Computed values

Within r²SCAN on r²SCAN+rVV10 geometries, a C atom (in a molecule with no bond to the surface; bonded to 2 H, O and C) of intact adsorbed SiMe3(OEt) on (0001)-oriented α-Al$_{2}$O$_{3}$ with its surface hydroxylated to 15.3 bridging OH per nm² (coverage = 0.73/nm2) is found to have a Bader charge of C (ground state) of 0.52 e, a Bader charge of C (with the core hole, counting its charge) of -0.57 e and an adsorbate's gain of Bader electrons with the core hole (which overstates the charge transfer) of 0.07. Within r²SCAN on r²SCAN+rVV10 geometries, a C atom (in C6H16NSi; bonded to 3 H and C; one of 4 alike) of reacted SiH3(NiPr2) (split into C6H16NSi (on Hf and O) and H (on Hf)) on bare monoclinic HfO2(001) (coverage 0.95 per nm²) (remark: the surface is metastable, as it has a lower form; other products may be lower) is found to have a Bader charge of C (ground state) of -0.01 e, a Bader charge of C (with the core hole, counting its charge) of -1.11 e, an adsorbate's gain of Bader electrons with the core hole (which overstates the charge transfer) of 0.09 and a range of the initial-state C 1s shifts over the like atoms (highest less lowest) of 0.21 eV. Within r²SCAN on r²SCAN+rVV10 geometries, a C atom (in C2H6AlO; bonded to 2 H, C and Al) of the adsorbed product of the step O-AlEt2* + H2O → O-AlEt(OH)* + C2H6 (earlier: AlEt3 monomer binds at O-H and loses Et as C2H6) on hydroxylated h-La$_{2}$O$_{3}$(0001) with 10.0 OH nm⁻² (coverage = 0.83/nm2) (remark: one of several forms of this termination; the surface is metastable, as it has a lower form; the product may have lower forms; a little less sure, as it converged slowly) is found to have a Bader charge of C (with the core hole, counting its charge) of -1.29 e and an adsorbate's gain of Bader electrons with the core hole (which overstates the charge transfer) of 0.12.